Simulation summary

Zr2Mg3 [R-3m], Hf atom occupying a Zr lattice site, substituted fraction x = 1/14 by DFT (r2SCAN) => electronic density of states near the Fermi level (within about 0.4 eV) 0.693 states/eV per atom
Co4FeZr [F-43m] by r2SCAN+rVV10 => electronic density of states near the Fermi level (within about 0.4 eV) 0.914 states/eV per atom, spin polarisation near the Fermi level -56.96 %, maximum local spin moment 3.097 μB
GeSi6C [Amm2], neutral Si vacancy (next to 1 C), 64 atoms per supercell by DFT (r2SCAN) => electronic density of states near the Fermi level (within about 0.4 eV) 0.124 states/eV per atom
Ta2NbMoSe8 [P-6m2] by r2SCAN+rVV10 => electronic density of states near the Fermi level (within about 0.4 eV) 0.516 states/eV per atom
AlIn2BSb4 [P1] by DFT (r2SCAN) => electronic density of states near the Fermi level (within about 0.4 eV) 0.073 states/eV per atom
WNi7 [P-6m2], neutral Ni vacancy (site 1 of 3), 24-atom cell by r2SCAN+SOC (remark: doubtful: the average over energy may be far from the value at the Fermi level itself, and can even change the other way) => electronic density of states near the Fermi level (within about 0.4 eV) 1.189 states/eV per atom
TiZrCN [R3m], neutral Ti-on-Zr antisite, 28-atom cell by TPSS => electronic density of states near the Fermi level (within about 0.4 eV) 0.311 states/eV per atom
Bi2InMgPd8Mn4 [C2/m] by DFT (r2SCAN) => electronic density of states near the Fermi level (within about 0.4 eV) 0.364 states/eV per atom, spin polarisation near the Fermi level -10.48 %, maximum local spin moment 4.343 μB, enthalpy of mixing ΔH_mix from the R-3m end members Mn2Pd4InBi and Mn2Pd4MgBi -1.041 meV/atom
Mo2TiWSe7S [P1], middle dopant–dopant configuration by GFN1-xTB (tight binding) (remark: doubtful: it relaxed to a cell whose proportions differ from the given one's by over 8%) => electronic density of states near the Fermi level (within about 0.4 eV) 0.447 states/eV per atom, binding energy Eb of the defect pair (negative for attraction) -0.013 eV
Fe3VZr2 [R-3m], Pt atom occupying a Fe lattice site, substituted fraction x = 1/12 by DFT (PBEsol) => electronic density of states near the Fermi level (within about 0.4 eV) 1.041 states/eV per atom, spin polarisation near the Fermi level -17.99 %, total magnetic moment per cell 5.545 μB, maximum local spin moment 0.829 μB
Al5Co4Ir [Cmmm], neutral antisite Co on the Al sublattice (next to 6 Al, 6 Co and 2 Ir), 40 atoms per supercell by DFT (PBEsol) => electronic density of states near the Fermi level (within about 0.4 eV) 0.540 states/eV per atom, spin polarisation near the Fermi level -11.30 %, total magnetic moment per cell 2.786 μB, maximum local spin moment 1.503 μB
CuPd2Mg [I4/mmm] by HSEsol => electronic density of states near the Fermi level (within about 0.4 eV) 0.178 states/eV per atom
SnSTe [I41md] by hybrid DFT (HSE06) (remark: doubtful: this method may have relaxed the cell to another structure than the given one) => electronic density of states near the Fermi level (within about 0.4 eV) 0.208 states/eV per atom
SnWS4 [Cm], Ta atom occupying a W lattice site, substituted fraction x = 1/6 by SCAN+rVV10 => electronic density of states near the Fermi level (within about 0.4 eV) 0.315 states/eV per atom
Zr2MgN3 [Pnma], Cu atom occupying a Mg lattice site, substituted fraction x = 1/8 by r2SCAN+rVV10 => electronic density of states near the Fermi level (within about 0.4 eV) 0.157 states/eV per atom
CoSmSi3 [Fmm2], neutral antisite Co on the Sm sublattice, 30 atoms per supercell by DFT (PBEsol) => electronic density of states near the Fermi level (within about 0.4 eV) 1.408 states/eV per atom, spin polarisation near the Fermi level 13.44 %, total magnetic moment per cell 5.731 μB, maximum local spin moment 5.435 μB
Al7Ag4 [P1], Mg atom occupying an Ag lattice site (site 2 of 4), substituted fraction x = 1/12 by HISS => electronic density of states near the Fermi level (within about 0.4 eV) 0.251 states/eV per atom
Ir2AuSi2 [I4/mmm] by DFT (r2SCAN) => electronic density of states near the Fermi level (within about 0.4 eV) 0.185 states/eV per atom
AlCr6P [Pm-3], Cl atom occupying a P lattice site, substituted fraction x = 1/4 by DFT (r2SCAN) => electronic density of states near the Fermi level (within about 0.4 eV) 0.737 states/eV per atom
GaAgMg2Ba [I4mm], neutral Ba vacancy, 25 atoms per supercell by hybrid DFT (HSE06) => electronic density of states near the Fermi level (within about 0.4 eV) 0.510 states/eV per atom
Fe4Co3Ni3 [Pm], neutral Co vacancy (next to 4 Co, 2 Fe and 6 Ni), 40-atom cell by r2SCAN+rVV10 (remark: doubtful: the cells may differ in a second way, such as a distortion that only some of them made, so their differences needn't come from the stated change) => electronic density of states near the Fermi level (within about 0.4 eV) 0.750 states/eV per atom, spin polarisation near the Fermi level -65.72 %, total magnetic moment per cell 73.64 μB, maximum local spin moment 3.031 μB
ZrTi5C6 [P-3m1] by MS-B86bl => electronic density of states near the Fermi level (within about 0.4 eV) 0.147 states/eV per atom
Hf2YBa3O9 [P-3m1], neutral Ba vacancy (site 1 of 2), 30 atoms per supercell by DFT (PBEsol) => electronic density of states near the Fermi level (within about 0.4 eV) 0.873 states/eV per atom
Al6Ga12O2N13As3 [P31m], middle dopant–dopant configuration by DFT (r2SCAN) => electronic density of states near the Fermi level (within about 0.4 eV) 0.100 states/eV per atom
Al5AgNiRhCo2 [Amm2] by DFT (PBEsol) => electronic density of states near the Fermi level (within about 0.4 eV) 0.423 states/eV per atom
InPdTiMg [P4mm] by DFT (PBEsol) => electronic density of states near the Fermi level (within about 0.4 eV) 0.796 states/eV per atom, Hill shear modulus 35.75 GPa, Young's modulus (Voigt–Reuss–Hill average) 93.80 GPa, C11 113.6 GPa, C12 65.75 GPa, C13 71.22 GPa
GaRuSc [P-62m], neutral antisite Sc on the Ru sublattice, 27 atoms per supercell by DFT (PBEsol) => electronic density of states near the Fermi level (within about 0.4 eV) 0.595 states/eV per atom
AcMnOTe2 [C2/m], neutral H interstitial, 30-atom cell by SOGGA (remark: not the ground state) => electronic density of states near the Fermi level (within about 0.4 eV) 0.349 states/eV per atom, spin polarisation near the Fermi level 31.96 %, total magnetic moment per cell 23.53 μB, maximum local spin moment 3.987 μB
ZrV2B2 [I4/mmm] by optB88-vdW => electronic density of states near the Fermi level (within about 0.4 eV) 0.534 states/eV per atom
Al3InN3P [P3m1], S atom occupying a P lattice site, substituted fraction x = 1/4 by r2SCAN+SOC => electronic density of states near the Fermi level (within about 0.4 eV) 0.062 states/eV per atom
PdMg11Ca [C2/m], Cd atom occupying a Mg lattice site (next to 10 Mg), Cd doping level: 4.55% by optB88-vdW => electronic density of states near the Fermi level (within about 0.4 eV) 0.448 states/eV per atom
In3AuCa3Ge2 [P31m], neutral B interstitial, 27 atoms per supercell by DFT (r2SCAN) => electronic density of states near the Fermi level (within about 0.4 eV) 0.290 states/eV per atom